compound; symmetry; theory; result
Cu5Ag; Cmmm; r2SCAN; resistivity–mean free path product along the worst axis 7.94 ×10⁻¹⁶ Ω m²
YRhGe; P-62m; r2SCAN; resistivity–mean free path product along the worst axis 142 ×10⁻¹⁶ Ω m²
W5Ir6Pt; Immm; r2SCAN; "volume-normalized absorption cross section of a small nanosphere in water (400–700 nm) 8.6 μm²/μm³; volume-normalized absorption cross section of a small nanosphere in water (700–1350 nm) 3.0 μm²/μm³"
Na2PbUCl8; P2/m; r2SCAN+U; "zz component of the Na electric-field-gradient tensor in its principal axis system 0.69 ×10²¹ V/m²; EFG asymmetry parameter η at the Na site 0.43; absolute value of eQV_zz/h at the sodium nucleus 1.74 MHz; highest ν_NQR(Na) 0.897 MHz; zz component of the Pb electric-field-gradient tensor in its principal axis system -36.9 ×10²¹ V/m²; EFG asymmetry parameter η at the Pb site 0.28"
Ba3InSn2O9; P-3m1; r2SCAN; "average Ba Bader charge 1.59 e; average In Bader charge 2.01 e; average Sn Bader charge 2.58 e; average O Bader charge -1.33 e"
Sc2CrRh9; P4/mmm; r2SCAN; heat of formation -0.47 eV/atom
uranium tetraboride; P4/mbm; r2SCAN; g(EF) 0.11 per eV per atom
MgIn5; P4/mmm; r2SCAN; "ωp 8.28 eV; root mean square (RMS) electron velocity on the Fermi surface 12.9 ×10⁵ m/s; resistivity–mean free path product (ρλ) 9.80 ×10⁻¹⁶ Ω m²; lowest plasma frequency ωp 7.78 eV; ħω_p (max) 8.52 eV; resistivity–mean free path product along the best axis 9.31 ×10⁻¹⁶ Ω m²"